Simulation summary

[LDA] MgHf2N3I (space group P4/mmm), (110) surface, 11.2 Å film (remark: doubtful: it includes the strain energy of another functional's geometry): E_surf = 1.09 J m-2
[LDA] YPb3 (space group Pm-3m), (111) surface, 17.0 Å film (remark: doubtful: it includes the strain energy of another functional's geometry): E_surf = 0.62 J m-2
[PBE] LiCu2Sn (space group P63/mmc), (10-10) surface, 3.6 Å film: E_surf = 1.39 J m-2
[EAM (force field)] C16 Al2Cu, (100) surface, 12.2 Å film: E_surf = 1.31 J m-2
[PET-MAD-S 1.6 (machine-learned potential)] GaInAsBi (space group R3m), (11-20) surface, 6.7 Å film: E_surf = 0.49 J m-2
[PBE] GeSiCSn (space group R3m), (11-20) surface, 3.7 Å film (remark: doubtful: it includes the strain energy of another functional's geometry): E_surf = 0.85 J m-2
[SevenNet-l3i5 (machine-learned potential)] MoNiSi (space group F-43m), (110) surface, 5.9 Å film: E_surf = 1.92 J m-2
[LDA] RuIrSi4 (space group R-3m), (11-20) surface, 4.0 Å film (remark: doubtful: it includes the strain energy of another functional's geometry): E_surf = 1.64 J m-2
[PBEsol] PtPdSi2 (space group P21/m), (010) surface, 7.1 Å film: E_surf = 1.69 J m-2
[rigid-ion Morse (force field)] θ-alumina, (100) surface, 11.6 Å film: E_surf = 1.72 J m-2 [measured: Al2O3 (phase not stated): mean surface energy 0.905 J/m² (polycrystal)]
[AM05] NiPt (space group P-6m2), (11-20) surface, 9.4 Å film (remark: doubtful: it includes the strain energy of another functional's geometry): E_surf = 2.53 J m-2
[PBE] half-Heusler yttrium platinum bismuthide, (110) surface, 11.9 Å film: E_surf = 0.99 J m-2
[MACE-MPA-0 (machine-learned potential)] In2CuIrSn2 (space group R-3m), (11-20) surface, 4.5 Å film: E_surf = 0.64 J m-2
[PET-OMat-S (machine-learned potential)] TiCd (space group P4/nmm), (100) surface, 7.2 Å film: E_surf = 1.26 J m-2
[PBE] Hf2VC3 (space group C2/m), (100) surface, 20.3 Å film: E_surf = 1.45 J m-2
[PET-OMAD-S (machine-learned potential)] CoNiGe2 (space group Pmc21), (010) surface, 5.9 Å film: E_surf = 2.11 J m-2